Simulation summary

Al1 In2 N5 Sc2 (space group Imm2, no. 44) was studied in mBEEF (remark: doubtful: it includes the strain energy of another functional's geometry), where its formation energy equals -0.92 eV per atom.

Nb5 Si2 Ta1 (space group P4̄m2, no. 115) was studied in r²SCAN, where its formation energy equals -0.39 eV per atom.

Within vdW-DF2, As1 Cu1 In2 S2 (space group I4̄m2, no. 119) is found to have a formation energy of -0.46 eV per atom.

Within r2SCAN+D3(BJ), Be2 F3 I1 (space group Cm, no. 8) is found to have a formation energy of -2.67 eV per atom.

Within PET-OMAD-S (machine-learned potential), Ca1 Ru1 Zn1 (space group Imma, no. 74) is found to have a formation energy of -0.15 eV per atom.

Within PBEsol, BaCaAg2AsP (space group C2/m) is found to have a formation energy of -0.79 eV per atom.

Ge2 Hf1 O8 Zr1 (space group I4̄m2, no. 119) was studied in MACE-MPA-0 (machine-learned potential), where its formation energy equals -2.71 eV per atom.

Within PET-MAD-S 1.6 (machine-learned potential), In1 N6 Sc3 Y2 (space group Pmmm, no. 47) is found to have a formation energy of -1.71 eV per atom.

N1 Ta1 (space group P6̄2m, no. 189) was studied in HSE06, where its formation energy equals -1.31 eV per atom. Experiment gives N1 Ta1 (phase not stated) a formation enthalpy of -58.2 kcal/mol (298 K).

Within r²SCAN, As4 B3 In2 Sb1 (space group Cm, no. 8) is found to have a formation energy of 0.09 eV per atom.

Within HSE06, Ca1 La1 Se2 (space group P4/mmm, no. 123) (remark: doubtful: it includes the strain energy of another functional's geometry) is found to have a formation energy of -2.16 eV per atom.

Bi3Sb2Te (space group P-3m1) was studied in PBEsol, where its formation energy equals -0.03 eV per atom.

Within r²SCAN, BaCrNiAs2 (space group I-4m2) (remark: doubtful) is found to have a formation energy of -0.78 eV per atom.

Within LDA, Cs4 Pt2 S2 Se1 Te1 (space group Cm, no. 8) is found to have a formation energy of -0.98 eV per atom.

Au3 H3 La3 P2 Sb1 (space group R3, no. 146) was studied in r2SCAN+D3(BJ)-ATM+SOC, where its formation energy equals -0.92 eV per atom.

Pb1 S4 Sn2 Zn1 (space group Cm, no. 8) was studied in LDA, where its formation energy equals -0.59 eV per atom.